| Compound | Space group | Theory | Remark | Ratio of the quasiparticle effective mass to the band mass |
|---|---|---|---|---|
| N4 Nb2 Ta1 Ti1 | P4mm | PBEsol+DMFT | doubtful: differences from other cells or methods may come from unequal k-meshes, smearings or other settings | 1.110 |
| Ti3W3Au2 | R32 | PBEsol+DMFT | doubtful: differences from other cells or methods may come from unequal k-meshes, smearings or other settings | 1.076 |
| Nb1 Ta1 | Fd-3m | PBEsol+DMFT | doubtful: differences from other cells or methods may come from unequal k-meshes, smearings or other settings | 1.059 |